DFT results

GaB5N3Sb3 [P-6m2]
functional: rev-vdW-DF2
formation energy from the elements: 1.2 eV per atom

Cd4Hg2STe5 [No. 156]
functional: MACE-MPA-0 (machine-learned potential)
formation energy from the elements: -0.4 eV per atom

Cs2SnPbI6 [P4/mmm]
functional: PET-MAD-S 1.6 (machine-learned potential)
formation energy from the elements: -1.3 eV per atom

Ta3Nb3C2B4 [P-3m1]
functional: r²SCAN
formation energy from the elements: -0.7 eV per atom

Mg2STe [R-3m]
functional: GGA-PBE
formation energy from the elements: -1.0 eV per atom

zinc-blende ZnS
functional: WC
formation energy from the elements: -0.9 eV per atom
expt.: formation enthalpy = -206 kJ/mol (zincblende, 298.15 K)

ZrGeSiO6 [No. 3]
functional: GGA-PBEsol
remark: doubtful: it includes the strain energy of another functional's geometry
formation energy from the elements: -2.4 eV per atom

lithium gallate (LiGaO2) [No. 99]
functional: rev-vdW-DF2
formation energy from the elements: -1.7 eV per atom

InGaTe2 [R3m]
functional: r²SCAN+D3(BJ)
remark: doubtful: it includes the strain energy of another functional's geometry
formation energy from the elements: -0.4 eV per atom

Zr5Al2C3 [No. 166]
functional: r²SCAN+D3(BJ)
remark: doubtful: it includes the strain energy of another functional's geometry
formation energy from the elements: -0.8 eV per atom

Pt3CuAl4 [R3]
functional: GGA-PBE
formation energy from the elements: -0.8 eV per atom

Ba3HfTi2O9 [Pmm2]
functional: r²SCAN
formation energy from the elements: -3.5 eV per atom

PtNi3 [No. 65]
functional: PW91
formation energy from the elements: 0.0 eV per atom

Hf2Zr5CN6 [Cm]
functional: GGA-PBE
remark: doubtful: it includes the strain energy of another functional's geometry
formation energy from the elements: -1.7 eV per atom

TaNb3As2N2 [No. 25]
functional: SevenNet-l3i5 (machine-learned potential)
remark: doubtful: it relaxed to a cell whose proportions differ from the given one's by over 8%
formation energy from the elements: -0.6 eV per atom

Pb3Ti2SnO9 [No. 123]
functional: r²SCAN
formation energy from the elements: -2.2 eV per atom